Simulation summary

formula; space group; theory; remark; energy of mixing from Sc3RuPt2 and Zr3RuPt2 in the P4/mmm structure [meV/atom]
Pt₄Ru₂Sc₃Zr₃; No. 139; HSE06 hybrid DFT; doubtful; -5.011
Pt₄Ru₂ScZr₅; No. 107; rev-vdW-DF2; doubtful: it includes the strain energy of another functional's geometry; -2.003